The (11-20) face of rhombohedral As4 Ga3 In2 P1 (No. 160) (6.1 Å slab) was studied in r2SCAN, where its E_vac − E_CBM equals 4.60 eV.
Within PBE, a (010)-oriented slab of Ni2 V1 (around 7 angstroms thick, outermost vanadium swapped out for chromium) is found to have an average distance from each atom to its closest neighbor of 2.464 angstrom, a geometric thickness (center to center of the outermost atoms) of 5.252 angstrom and a shortest interatomic distance between a substituted site and the remainder of the film of 2.457 angstrom.
tetragonal Al2 Se4 Zn1 (No. 82) was studied in PBE, where its heat of formation equals -0.84 eV per atom.
Within LDA, a 2D form of monoclinic Al1 In1 Te3 (No. 8) (thickness 1 layer) (remark: doubtful: the gap is so narrow that the bands may be crossed or inverted) is found to have a calculated smallest direct gap of 0.714 eV.
Within LDA, the (010) surface of monoclinic KO3Cl (P21/m) (5.6 Å film) is found to have a surface formation energy of 0.30 J/m2.
The (010) face of orthorhombic Ag2 Ba1 Se4 Sn1 (No. 23) (11.6 Å slab) was studied in PBEsol, where its valence band maximum below the vacuum level equals 5.35 eV.
Within PBE, a neutral aluminum antisite on the carbon site (next to 3 Nb and 3 Ti) in trigonal Al2 C2 Nb1 Ti3 (No. 156) (pure-element reservoirs, 32-atom supercell) (remark: doubtful: it includes the strain energy of another functional's geometry) is found to have a formation energy of 6.98 eV.
A substitutional nickel impurity at the silver site (site 2 of 2) in monoclinic Ag2 Ge1 K2 O6 Si1 (No. 5) (1 out of 6) was studied in r2SCAN, where its substitutional energy equals 0.31 eV.
Within PBE, orthorhombic Ge2 Hf1 O8 Ti1 (No. 71) is found to have a calculated maximum gap around the Fermi energy of 1.447 eV and a calculated energy gap between occupied and unoccupied states of 1.447 eV.
rhombohedral Ge1 Hf1 N8 Si4 (No. 160) was studied in GFN1-xTB (tight binding), where its v_t (polycrystal) equals 4.902 km s⁻¹ and its elastic Debye temperature θ_D equals 758.1 K.
cubic Cd3 Te4 Zn1 (No. 215) was studied in PBEsol, where its calculated energy gap equals 0.74 eV.
The (001) face of monoclinic Ge1 Si1 Ti1 (No. 15) (10.9 Å slab) was studied in r2SCAN, where its WF equals 3.87 eV.
Within PBE, the (110) surface of PtPdSi (F-43m) (8.1 Å film) is found to have a surface formation energy of 1.27 J/m2.
Within PBE, the (0001) face of A-type Sc2O3 (11.1 Å slab) (remark: doubtful: it includes the strain energy of another functional's geometry) is found to have a surface formation energy of 0.31 J/m2.
monoclinic Nb1 P4 Ta3 (No. 5) was studied in PET-MAD-S 1.6+D3(BJ) (machine-learned potential), where its Voigt–Reuss–Hill shear modulus equals 103.1 GPa, its isotropic Young's modulus in the Voigt–Reuss–Hill (VRH) scheme equals 258.3 GPa, its maximum zone-centre vibrational frequency of the computational cell equals 396.3 cm^-1 and its enthalpy of mixing ΔH_mix from the I41md end members NbP and TaP equals -0.774 meV per atom.
Within PBEsol, a substitutional zirconium impurity at the niobium site (site 1 of 3) in monoclinic Hf1 N6 Nb3 Ta2 (No. 6) (1 out of 6) is found to have a substitutional energy of -1.10 eV.